Computed values

- RaSr3Zr4O12 (I4mm): r²SCAN+rVV10 formation energy -3.6 eV/atom
- orthorhombic PdGeSb (No. 61): r²SCAN bulk modulus 104 GPa